DFT results

- PtCo3Nb4Si8 (I-42m): N12 density of states within about 0.4 eV of the Fermi level 0.567 states/eV per atom
- W2Ta3Si3 (Imm2): DFT (PBEsol) density of states within about 0.2 eV of the Fermi level 0.414 states/eV per atom
- NiCoFe2 (P4/mmm), (110) in-plane biaxial strain of -4.5%: MACE-MPA-0 (machine-learned potential) volume 11.0 Å³ per atom
- Sn3Hf2Se10 (P-3m1): r2SCAN+D3(BJ) hole mass (harmonic mean over directions) 0.314 m_e
- OsRb3O4 (I4/mmm): DFT (PBEsol) lattice constant a 6.527 Å, lattice constant c 7.397 Å, density 5.381 g/cm³, mean distance to the nearest neighbour 2.248 Å
- PdCs2Te2 (Immm): WC mean electron effective mass 0.59 electron masses
- Cu2HgBaP2 (P-3m1): OFR2 volume 19.3 Å³ per atom
- Gd6GeTe3Se2 (C2/m): DFT (PBEsol) (remark: not the ground state) formation energy -1.58 eV per atom